monoclinic HfO2 (space group P21/c), Mg on Hf's site, net spin 1 μB at charge -1 and 0 μB at charge -2
functional: DD-r²SCAN + one-dimensional multiphonon theory with HSE06 coupling
remark: one charge is never the lowest (negative U); the host also self-traps holes; from an extrapolated curve; near or past the s-wave limit, so it only shows fast capture; such values missed their lab check badly, and real capture can be far faster
direct multiphonon capture cross-section at 300 K (hole capture at charge -2): 2.8e-12 cm²

alpha-quartz SiO2 (space group P3221), carbon incorporated on the silicon sublattice (C_Si), net spin 1 μB at charge -1 and 0 μB at charge -2
functional: DD-r²SCAN + one-dimensional multiphonon theory with HSE06 coupling
remark: it has rearranged away from the named sites; one charge is never the lowest (negative U); the same atoms are lower as another defect; the repulsion is overstated; depends on where the coupling is taken; such values missed their lab check badly, and real capture can be far faster
direct multiphonon capture cross-section at 300 K (electron capture at charge -1): 6.1e-20 cm²

InGaZnO4 (space group P2/m), Al on Zn's site next to a vacancy of O, with its cations ordered, on the O site with 3 In + 1 Zn neighbours at a mean 2.12 Å, net spin 1 μB at charge +2 and 0 μB at charge +1, in a metastable form at charge +1
functional: DD-r²SCAN + one-dimensional multiphonon theory with HSE06 coupling
remark: one charge is never the lowest (negative U); the pair isn't bound at some charges; from an extrapolated curve; near or past the s-wave limit, so it only shows fast capture; such values missed their lab check badly, and real capture can be far faster
direct multiphonon capture cross-section at 300 K (electron capture at charge +2): 6.4e-12 cm²

4H-SiC (space group P63mc), mercury incorporated on the silicon sublattice (Hg_Si), on the hexagonal site of Si, net spin 2 μB at charge 0 and 1 μB at charge -1
functional: HSE06 + one-dimensional multiphonon theory
remark: the carrier changes its orbital on the way; from an extrapolated curve; other routes probably dominate; such values missed their lab check badly, and real capture can be far faster
direct multiphonon capture cross-section at 300 K (hole capture at charge -1): 1.6e-17 cm²
direct multiphonon capture cross-section at 150 K (hole capture at charge -1): 1.3e-17 cm²
direct multiphonon capture cross-section at 450 K (hole capture at charge -1): 2.9e-17 cm²
direct multiphonon capture coefficient at 300 K (hole capture at charge -1): 1.5e-10 cm³/s
activation energy of the capture cross-section near 300 K (hole capture at charge -1): 0.03 eV

beta-Si3N4, hydrogen–phosphorus defect pair (H_i–P_Si), net spin 0 μB at charge 0 and 1 μB at charge -1
functional: r²SCAN + one-dimensional multiphonon theory with HSE06 coupling
remark: it has rearranged away from the named sites; one charge is never the lowest (negative U); other routes probably dominate; such values missed their lab check badly, and real capture can be far faster
direct multiphonon capture cross-section at 300 K (hole capture at charge -1): 6e-21 cm²

diamond cubic Si, substitutional beryllium (Be_Si), net spin 1 μB at charge -1 and 0 μB at charge -2
functional: HISS + one-dimensional multiphonon theory with HSE06 coupling
remark: from an extrapolated curve; other routes probably dominate; such values missed their lab check badly, and real capture can be far faster
direct multiphonon capture cross-section at 300 K (hole capture at charge -2): 2.3e-15 cm²

baddeleyite (ZrO2), cobalt incorporated on the zirconium sublattice (Co_Zr), net spin 5 μB at charge 0 and 4 μB at charge -1
functional: HSE06 + one-dimensional multiphonon theory
remark: the host also self-traps holes; from an extrapolated curve; near or past the s-wave limit, so it only shows fast capture; such values missed their lab check badly, and real capture can be far faster
direct multiphonon capture cross-section at 300 K (hole capture at charge -1): 5.6e-13 cm²
direct multiphonon capture cross-section at 150 K (hole capture at charge -1): 1.2e-12 cm²
direct multiphonon capture cross-section at 450 K (hole capture at charge -1): 3.4e-13 cm²
direct multiphonon capture coefficient at 300 K (hole capture at charge -1): 3.6e-06 cm³/s
activation energy of the capture cross-section near 300 K (hole capture at charge -1): -0.03 eV

zincblende GaAs (space group F-43m), phosphorus incorporated on the gallium sublattice (P_Ga), net spin 0 μB at charge +2 and 1 μB at charge +1
functional: HSE06 + one-dimensional multiphonon theory
remark: from an extrapolated curve; other routes probably dominate; such values missed their lab check badly, and real capture can be far faster
direct multiphonon capture cross-section at 300 K (electron capture at charge +2): 3.8e-17 cm²
direct multiphonon capture cross-section at 150 K (electron capture at charge +2): 1.4e-18 cm²
direct multiphonon capture cross-section at 450 K (electron capture at charge +2): 2.8e-16 cm²
direct multiphonon capture coefficient at 300 K (electron capture at charge +2): 1.8e-09 cm³/s
activation energy of the capture cross-section near 300 K (electron capture at charge +2): 0.13 eV

wurtzite GaN (space group P63mc), Ca on Ga's site next to a vacancy of N, net spin 1 μB at charge +1 and 0 μB at charge 0
functional: HSE06 + one-dimensional multiphonon theory
remark: from an extrapolated curve; such values missed their lab check badly, and real capture can be far faster
direct multiphonon capture cross-section at 300 K (hole capture at charge 0): 1e-14 cm²
direct multiphonon capture cross-section at 150 K (hole capture at charge 0): 1.6e-14 cm²
direct multiphonon capture cross-section at 450 K (hole capture at charge 0): 7.5e-15 cm²
direct multiphonon capture coefficient at 300 K (hole capture at charge 0): 1e-07 cm³/s
activation energy of the capture cross-section near 300 K (hole capture at charge 0): -0.02 eV

α-Al2O3 (space group R-3c), iridium incorporated on the aluminum sublattice (Ir_Al), net spin 2 μB at charge +2 and 1 μB at charge +1
functional: r²SCAN + one-dimensional multiphonon theory with HSE06 coupling
remark: such values missed their lab check badly, and real capture can be far faster
direct multiphonon capture cross-section at 300 K (hole capture at charge +1): 1.4e-19 cm²